DFT results

Formula  Space group  System  Functional  Remark  Result
single-layer ZrS₂ capped with an oppositely oriented MgCl₂ monolayer in the AbC AcB arrangement  -  sites lettered from the bottom, anions in capitals, strained to a common lattice  LDA  not checked against measurements  valence band maximum with respect to the top-surface vacuum level -6.352 eV; conduction-band minimum (CBM) measured from the upper-surface vacuum level -5.466 eV
AlN(10-10), with one F on each top Al and one H on each top N  -  recoil ejection of H from the surface, kick along the outward normal to the H atom, which has 1 H-N bond to the surface and lies 0.64 Å below the highest atom, 0.93 nm² cell at 0 K  r²SCAN molecular dynamics  not checked against measurements; from the kinematics of one elastic head-on hit from behind, so not a sputtering threshold  minimum He ion energy needed to transfer the threshold recoil energy 8.34 eV; minimum Ne ion energy needed to transfer the threshold recoil energy 29.6 eV; minimum Ar ion energy needed to transfer the threshold recoil energy 55.9 eV; minimum Kr ion energy needed to transfer the threshold recoil energy 114 eV; minimum Xe ion energy needed to transfer the threshold recoil energy 177 eV; electron beam energy at the knock-on threshold 2.46 keV
CC(CF₃)O(a) → CF₃CO(a) + C(a) on the iridium (100) surface  -  -  harmonic transition-state theory on rev-vdW-DF2  this method missed its lab check on barriers  log₁₀ of the forward rate constant k_f (s⁻¹) at 200 °C 4.0; log₁₀ of the forward rate constant k_f (s⁻¹) at 300 °C 5.6; log₁₀ of the forward rate constant k_f (s⁻¹) at 400 °C 6.7; log10 of the reverse rate constant in s⁻¹ at 300 °C, per site at unit coverages -2.4
Q³ α-cristobalite SiO₂(101) surface (4.9 SiOH nm⁻²)  -  those unreacted O-H bonds that were held in place (5 per cell) around the step O-SiMe3* + GaMe3 → O-GaMe2* + SiMe4 (earlier: SiMe3(NMe2) binds at O-H and loses NMe2 as HNMe2), 1.6 nm² cell  finite-field PBEsol  not checked against measurements; the product may have lower forms; each bond is taken as a local mode  integrated molar absorption coefficient summed over their IR stretching bands (after the step, field normal to the surface) 29 km/mol
W(110), with half a layer of O in threefold hollows (2×1)  -  band of the antisymmetric N-C stretch of CH3 bonded to N (mixed with the rock of CH3 bonded to N; one mode per cell) at the reacting site after the step SiMe3(NMe2) → SiMe3* + NMe2*, 1.1 nm² cell  PBEsol  such values missed their lab check in r2SCAN+rVV10; the product may have lower forms  vibrational frequency in the harmonic approximation 996 1/cm
IrO₂ (iridium dioxide)  P4₂/mnm  Heᵢ diffusion, at the highest saddle for diffusion along [001], He next to 4 O and 4 Ir  r²SCAN  -  d_min(He-O) 1.97 Å; d_min(He-Ir) 2.42 Å; distance between the He atom and the closest O site of the perfect lattice 1.82 Å; jump length of He 1.59 Å
ScF₃(100) surface at a six-coordinate site  -  reaction Sc(py)2* + 3 F* → Sc vacancy + ScF3(py)2(g) (py = pyridine) at a top Sc atom (originally bonded to 6 F), 1.62 nm² cell  ωB97M-V//r²SCAN+rVV10  not checked against measurements; a state may be metastable; includes a rearrangement of the surface; the vacancy's form may be peculiar to r2SCAN+rVV10  energy to desorb the etch product 4.67 eV
bare Si(100), with buckled dimers (p(2×2))  -  Cl atom (in Cl3W; bonded to W) of reacted WCl5 (split into Cl3W (on Si) and 2 × Cl (on Si)), coverage 0.85 per nm²  r²SCAN on r²SCAN+rVV10 geometries  other products may be lower; less sure, as electrons probably drifted into a level that the hole pulls down  q_Bader(Cl) with the core hole (hole charge included) 0.09 e; increase in the adsorbate's Bader electron population with the core hole (an overestimate of the charge transfer) 0.60
amorphous TiSi2O6  -  one NO molecule, at one cell's bottleneck, in a ring of 3 Ti, 3 Si and 6 O atoms, centred 2.16 Å from the nearest atom of the undisturbed glass, closest contact N to O 2.32 Å  transition-state theory on r²SCAN+rVV10  not checked against measurements; a learned potential made the glass; the search can miss sites where the gas takes an electron or reacts; uncertain by an order of magnitude or more; a real film may be far more permeable  base-10 logarithm of the gas permeability of that cell in mol/(m·s·Pa) at 200 °C in the dilute limit -23.5; base-10 logarithm of the gas permeability of that cell in mol/(m·s·Pa) at 400 °C in the dilute limit -21.2; base-10 logarithm of the gas permeability of that cell in mol/(m·s·Pa) at 900 °C in the dilute limit -18.7
ligand exchange between [Hf(OH)₆]²⁻ and C₆H₅NO₂ in water (yielding [Hf(C₆H₄NO₂)(OH)₅]²⁻ + H₂O)  -  ligand, in any protonation state: picolinate  r²SCAN-D4/SMD//B3LYP-D4 with 12 explicit outer waters  not checked against measurements, and ωB97M-V/SMD's mean absolute error on binding constants is 2.5 log units; a structure keeps a stray imaginary mode  log_10 K (25 °C) 4.5
monoclinic HfO2  P21/c  vacancy on O's site, threefold O site, charge +2  HSE06 (partly with r²SCAN force constants) + T-matrix  not checked against measurements; the defect's scattering is probably a little low; a charged defect's resonance can depend on the cell's size; the host's anharmonic force constants fit less well than usual; a lower structure may have been missed; this charge state may not be the stable one  first (lowest) phonon-scattering resonance frequency, from phase shifts, whether sharp or broad 3.1 THz
a-In-Zn-O (cation ratio In:Zn = 1:3)  -  O atom (bonded to 4 Zn; 3.70 Å from the defect) at interstitial H (charge +1; as a hydroxyl; nearest metals Zn at 2.2 Å, Zn at 2.3 Å, Zn at 2.5 Å, Zn at 2.7 Å and Zn at 2.7 Å)  r²SCAN  not checked against measurements; a learned potential made the glass; without the cell's charged background, about 0.2 eV higher per unit of positive charge; with the core hole its sign may differ  O 1s binding energy shift in the initial-state approximation, relative to the O mean in the pristine film 0.63 eV; defect-induced initial-state shift in the O 1s binding energy of the same atom 0.03 eV
Mo(110) (clean surface)  -  ordered monolayer of the carboxylic acid C12H22O2 (R-COOH → RCOO* + ½ H2, R = undec-10-enyl), 3.58 molecules per nm², 1 per cell  r²SCAN+rVV10 on rev-vdW-DF2 geometries  not checked against measurements  φ (uncoated substrate) 4.76 eV
Ge_3≡Ge• with added OH near the interface of GeO₂ on Ge(001)  -  0.8 Å into the Ge from interface 1  HSE06  one site in one model  integrated spin density in charge state 0 0.00 Bohr magnetons
pristine amorphous InGaZnO₄ surface  -  recoil ejection of O from the surface, kick along the outward normal to the O atom, which has 1 O-Zn and 2 O-Ga bonds to the surface and lies 0.90 Å below the highest atom, 1.16 nm² cell at 0 K, one trajectory after a recoil of 8.014 eV  r²SCAN molecular dynamics  a learned potential made the glass  F_restoring on O at t = 5.57 fs 3.51 eV/Å; F_restoring on O at t = 11.88 fs 5.53 eV/Å; F_restoring on O at t = 18.79 fs 5.18 eV/Å; F_restoring on O at t = 31.23 fs 1.20 eV/Å; F_restoring on O at t = 47.81 fs 0.54 eV/Å; F_restoring on O at t = 68.81 fs 0.19 eV/Å
all-amorphous Al₂O₃-on-InGaZnO₄ stack  -  O atom (bonded to 2 Al at 1.69 to 1.82 Å and 1 Ga at 1.84 Å; 3.2 Å from the defect's centre; 0.1 Å into the amorphous Al2O3 from the interface) at an O vacancy with added F (charge +1; 0.7 Å into the amorphous Al2O3 from the interface) in a stack  HSE06 ΔSCF  atoms' shifts narrowly missed their lab check; one small model of the interface; includes a wider rearrangement of the stack  O 1s core-level shift with respect to the mean binding energy in the interior of a-Al₂O₃ without the defect 0.17 eV
hydroxylated rutile SnO₂(110) with terminal OH groups at 4.7 per nm² and bridging OH groups at 4.7 per nm²  -  N atom (in C2H8NOSn; bonded to H, 2 C and Sn; donating an H bond to O) of the adsorbed product of the step (O)2Sn(NMe2)2* + H2O → (O)2Sn(NMe2)(OH)* + HNMe2 (earlier: Sn(NMe2)4 binds at O-H and loses NMe2 as HNMe2, then the grafted group loses NMe2 as HNMe2 to another O-H), coverage 0.78 per nm²  r²SCAN ΔSCF on r²SCAN+rVV10 geometries  not checked against measurements; one NMe2 had taken a further hydrogen beforehand, which the equation doesn't show; the product may have lower forms  ΔE_B(N 1s) vs. gas-phase Sn[N(CH3)2]4 (N bonded to 2 C and Sn) 2.22 eV; N 1s BE shift (initial-state only, vs. N bound to 2 C and Sn in TDMASn gas) 2.85 eV; final-state effect in the N 1s core-level binding energy shift with respect to N coordinated to 2 C and Sn in gas-phase TDMASn -0.63 eV
alpha-Al2O3  R-3c  Te on O's site, net spin 1 μB at charge +3 and 0 μB at charge +2, in a metastable form at charge +3  HSE06  one charge is never the lowest (negative U); such barriers missed their lab check, and real ones can be far lower  E_b,p (classical, CC diagram, q = +2 before capture) 0.19 eV; activation barrier for capture of a hole at charge +2, Marcus model 0.12 eV
polar Pca2_1 ZrO₂(001) slab between the Hf faces of two HfN(111) electrodes shorted together  -  8 cation planes thick, rock-salt HfN strained to fit the film, abrupt single-domain model, polarization counted from cubic fluorite  TASK on r²SCAN+rVV10 geometries  the same calculation in HSE06 missed its lab check; a band edge is near the Fermi level in r2SCAN+rVV10, so carriers may spill into the film; electrons in the film probably pin an interface's barrier  Schottky barrier for electrons Φ_Bn (P toward the contact) 0.04 eV
a-In-Ga-O (cation ratio In:Ga = 1:5)  -  O atom (of those within 4 Å) whose 1s level changes most at an O vacancy (charge +2)  LAK on r²SCAN geometries  such values missed their lab check; a learned potential made the glass; some sites aren't minima in HSE06; most sites include a lasting rearrangement of the glass  absolute value of C_Q(¹⁷O), averaged over the 4 sites with 2 In + 2 Ga coordination 3.71 MHz; absolute value of C_Q(¹⁷O), averaged over the 6 sites with 1 In + 2 Ga coordination 5.61 MHz
TaN (tantalum mononitride)  P6̄2m  vacancy-mediated sodium diffusion, on Ta's site, paired with a vacancy of Ta  optB86b-vdW on r²SCAN geometries  not checked against measurements; may not be converged with the cell's size  solute–vacancy binding energy (positive = attractive) -0.50 eV
reaction Ni(acac)2* → Ni(CH3C(O)CHC(CH2)O)(acac)* + H* on Ni/Si-terminated NiSi(111) precovered with 2.6 H per nm²  -  1.54 nm² cell, acac: acetylacetonate  RPBE//rev-vdW-DF2  the reactant is unbound in this method, so this means little  E_a from the adsorbed reactant 1.58 eV
CdTe (F-43m) at a substitutional In doping level of 2.3×10²⁰ cm⁻³ (Cd-site dopant fraction x = 1.56%)  -  periodic array of neutral dopants, at the undoped r2SCAN+rVV10 lattice, no spin-orbit coupling  LAK on r²SCAN geometries  not checked against measurements; its carriers are neither clearly free nor bound  total magnetic moment per dopant 0.39 Bohr magnetons; magnetisation projected onto the In atom 0.10 Bohr magnetons; magnetization on the sites adjacent to In 0.15 Bohr magnetons
antiferrodistortive STO  -  Cr_Ti, charge -1, spin 3/2, about C1 symmetry, nucleus: Ti with 6 O at 1.91 to 2.02 Å, 3.88 Å from the atom with the most spin, mean of 3 alike  r²SCAN on HSE06 geometries  not checked against measurements; some of the distortion may be the host's own; its structure isn't quite that of the measured centre  C_Q(⁴⁷Ti) -6.33 MHz
β-Si3N4(0001) with 6.0 NH2 and 6.0 NH per nm²  -  band of the Si-N stretch of NH2 bonded to Si (2 modes per cell) at the reacting site before the step N-H* + SiMe3Cl → N-SiMe2Cl* + CH4, 1.5 nm² cell  PBEsol  -  mean internuclear distance r of the bonds taking part in the stretch 1.732 Å
reaction Ti(CH2)* → Ti* + CH2* on Si/Ti-terminated C54-TiSi2(131) (axes a < b < c)  -  -  rev-vdW-DF2  this method missed its lab check  E_a from the adsorbed reactant 0.41 eV
rock salt magnesia  -  V_Mg–F_O center, charge +2, spin 3/2, about C2v symmetry, nucleus: O with 6 Mg at 2.08 to 2.14 Å, 2.93 Å from the atom with the most spin, mean of 4 alike  PBEsol on HSE06 geometries  HSE06, which gave the structure, may spread the hole too far  isotropic hyperfine parameter a for ¹⁷O -0.40 MHz; ¹⁷O anisotropic HFCC A_aniso (A∥ = A_iso + 2A_aniso) -1.96 MHz; e²qQ/h for ¹⁷O -0.62 MHz; Voronoi spin population of the atom 0.041 electrons
Nb(110) at zero adsorbate coverage  -  etch step CHF3(g) → CHF (on 4 Nb) + 2 F (each on 3 Nb) (CHF3 breaking its C-F bond), 1.23 nm² cell  r²SCAN+rVV10  -  F-C separation at the saddle point (bond broken in the reaction) 1.79 Å; ν_imag of the transition state (lower bound) 713 1/cm
cubic Y2O3  Ia-3  Sb on Y's site, on the Y site with 6 O neighbours at a mean 2.28 Å, net spin 0 μB at charge -2 and 1 μB at charge -3  HISS  it has rearranged away from the named sites; one charge is never the lowest (negative U); one vibration describes it poorly; such values missed their lab check  Huang-Rhys parameter for charge state -2, from the relaxed geometry of charge state -3 99; energy of the effective phonon mode at charge -2, 1D configuration coordinate for the -2/-3 transition 19 meV; energy of the effective phonon mode at charge -3, 1D configuration coordinate for the -2/-3 transition 18 meV
amorphous phase of In-Ga-Zn-O with 10:1:1 cation stoichiometry  -  O atom (bonded to 3 In and 1 Zn; 3.24 Å from the defect) at interstitial H (charge +1; as a hydroxyl; nearest metals In at 2.5 Å, In at 2.6 Å, In at 2.6 Å, In at 2.8 Å and In at 3.1 Å)  HSE06 on r²SCAN geometries  such values missed their lab check; a learned potential made the glass; includes a lasting rearrangement of the glass  ¹⁷O quadrupolar coupling constant C_Q 2.27 MHz
amorphous Zr₂Al₂O₇ network  -  one Ne atom, at one cell's lowest site, centred 2.55 Å from the nearest atom of the undisturbed glass, closest contact Ne to O 2.59 Å, at rest  r²SCAN+rVV10  a learned potential made the glass  Ne Bader charge -0.05 e; maximum atomic displacement of the glass 0.07 Å; energy cost of deforming the glass 0.02 eV
wurtzite ZnO  P63mc  Pb on Zn's site, charge +1, spin 1/2, about C3v symmetry, nucleus: Zn with 4 O at 1.96 to 2.02 Å, 5.19 Å from the atom with the most spin  PBEsol on HSE06 geometries  -  C_Q(⁶⁷Zn) 7.71 MHz; Voronoi spin population of the atom 0.002 electrons